1. Pt3Sn in Cmmm, -1.5% biaxial strain in the (110) plane: DFT-PBEsol mean density of states in a window of roughly ±0.4 eV centred on EF 0.313 states/eV per atom
2. Si4GeC3 in P-43m, H substituting for C, 16.7% H: PW91 mean density of states in a window of roughly ±0.4 eV centred on EF 0.123 states/eV per atom
3. cubic KCuF3: DFT (r2SCAN) mean density of states in a window of roughly ±0.4 eV centred on EF 0.338 states/eV per atom
4. HfTaSi in Fmmm, W substituting for Ta, 1 in 12: revPBE mean density of states in a window of roughly ±0.4 eV centred on EF 0.549 states/eV per atom
5. L12 PtAu3 in Pm-3m, neutral vacant Au site, cell size N_atoms = 32: DFT-PBEsol mean density of states in a window of roughly ±0.4 eV centred on EF 0.486 states/eV per atom
6. ordered Ta0.25Nb0.75Co2 in P-4m2, Ti incorporated on the Nb sublattice (next to 12 Co and 4 Nb), 1 out of 6: MS2 mean density of states in a window of roughly ±0.4 eV centred on EF 1.263 states/eV per atom
7. Co4NiSi10 in P-1: DFT (LDA) mean density of states in a window of roughly ±0.4 eV centred on EF 0.292 states/eV per atom
8. NaAg2 in P6/mmm, In substituting for Ag, 1 in 18: DFT (r2SCAN) mean density of states in a window of roughly ±0.4 eV centred on EF 0.263 states/eV per atom
9. C15 SrIr2, Ni incorporated on the Ir sublattice, 1 out of 16: DFT-PBE mean density of states in a window of roughly ±0.4 eV centred on EF 0.966 states/eV per atom
10. BaAlSi in P-6m2: DFT (r2SCAN) mean density of states in a window of roughly ±0.4 eV centred on EF 0.475 states/eV per atom
11. L12-ordered Au3Ag, neutral vacant Au site, cell size N_atoms = 32: DFT (r2SCAN) (remark: doubtful) mean density of states in a window of roughly ±0.4 eV centred on EF 0.255 states/eV per atom
12. Al3V3N8 in P-6: DFT (r2SCAN) (remark: doubtful: the average over energy may be far from the value at the Fermi level itself, and can even change the other way) mean density of states in a window of roughly ±0.4 eV centred on EF 0.154 states/eV per atom
13. BaPtP in P213: DFT-PBEsol mean density of states in a window of roughly ±0.4 eV centred on EF 0.401 states/eV per atom
14. Ni6PSn2 in P-62m: DFT-PBE mean density of states in a window of roughly ±0.4 eV centred on EF 0.323 states/eV per atom
15. Re3MoO12 in Im-3m, neutral O vacancy (next to 2 Re), 32-atom cell: DFT-PBEsol (remark: doubtful) mean density of states in a window of roughly ±0.4 eV centred on EF 0.247 states/eV per atom
16. ScSbSeTe2 in R3m, P incorporated on the Te sublattice (next to 3 Sc), 1 out of 14: DFT (LDA) (remark: doubtful) mean density of states in a window of roughly ±0.4 eV centred on EF 0.118 states/eV per atom
17. La6In2CO in P4/mmm, Cl incorporated on the O sublattice, 1 out of 4: DFT (r2SCAN) mean density of states in a window of roughly ±0.4 eV centred on EF 0.570 states/eV per atom
18. Hf2ZrTa3N6 in P3m1, Nb substituting for Ta (site 3 of 3), 16.7% Nb: DFT (r2SCAN) mean density of states in a window of roughly ±0.4 eV centred on EF 0.292 states/eV per atom
19. LiCuZr4S8 in I-4m2: RPBE mean density of states in a window of roughly ±0.4 eV centred on EF 0.383 states/eV per atom
20. TaMo3Se8, sheet: r2SCAN+SOC mean density of states in a window of roughly ±0.4 eV centred on EF 0.306 states/eV per atom
21. WGe2 in I4/mmm: DFT-PBEsol mean density of states in a window of roughly ±0.4 eV centred on EF 0.259 states/eV per atom
22. ZrTaSnSe6 in P3m1: r2SCAN+D3(BJ) (remark: doubtful) mean density of states in a window of roughly ±0.4 eV centred on EF 0.253 states/eV per atom
23. TaWMo in P3m1: DFT-PBE mean density of states in a window of roughly ±0.4 eV centred on EF 0.502 states/eV per atom
24. CsCl-type CoSi in Pm-3m: DFT-PBE (remark: doubtful: the average over energy may be far from the value at the Fermi level itself, and can even change the other way) mean density of states in a window of roughly ±0.4 eV centred on EF 0.640 states/eV per atom, degree of spin polarisation around EF -38.11 %